Simulation summary

CsNd12Te14 [Pmm2] / r²SCAN+rVV10 / theoretical density 6.33 g cm⁻³ / signed distance to the hull of all other phases (positive above) 27 meV per atom / total density of states (TDOS) at EF 0.46 per eV per atom
YSi3 [P-6m2] / r2SCAN meta-GGA / bulk modulus B 86 GPa
Na2BiNbO6 [R3] / r2SCAN meta-GGA / volume 13.6 Å^3/atom
GeSeS [I212121] / r²SCAN+rVV10 / net spin moment 0.00 μB/atom
Fe7In(P2O7)4 [P1] / r²SCAN+U / theoretical density 3.97 g cm⁻³ / signed distance to the hull of all other phases (positive above) 38 meV per atom
KBa4Sr3Bi3Te3 [R3] / r²SCAN+rVV10 / shear modulus G 18 GPa / elastic modulus (E) 46 GPa
ZnTiN2 [P3m1] / r2SCAN meta-GGA / formation energy from the elements -1.02 eV per atom
GaAl(BO3)2 [P2/c] / r2SCAN meta-GGA / volume 8.2 Å^3/atom
Al2GeSe4 (0001) surface [R-3m] / r²SCAN+rVV10 / surface formation energy 0.12 J/m^2
Ta2Nb2C3As2 [R-3m] / r2SCAN meta-GGA / formation energy from the elements -0.52 eV per atom
TlIn(BO3)2 [R32] / HSE06 hybrid DFT / calculated minimum direct band gap 3.65 eV / calculated E_gap with SO coupling 3.05 eV / theoretical density 6.62 g cm⁻³ / signed distance to the hull of all other phases (positive above) 1 meV per atom
CuPt2O6 [Pnnm] / r2SCAN meta-GGA / maximum magnetic moment on an individual atom 0.92 μB / μ_0M_s 0.37 T / absolute value of the spin polarization at EF 84 % / energy of the lowest non-ferromagnetic order relative to the ferromagnetic state 52 meV per magnetic atom
Ti2Mo2Al [R-3m] / r2SCAN meta-GGA / bulk modulus B 160 GPa
Ge5TeS9 [P-4], V_Ge⁰, Ge-rich / r2SCAN meta-GGA / formation enthalpy 0.95 eV
BaIrAl2 [Cmcm] / r2SCAN meta-GGA / theoretical density 6.64 g cm⁻³ / signed distance to the hull of all other phases (positive above) -14 meV per atom / cohesion energy 4.77 eV per atom / total density of states (TDOS) at EF 0.40 per eV per atom
Hf8N5 [P-4m2] / r2SCAN meta-GGA / net spin moment 0.00 μB/atom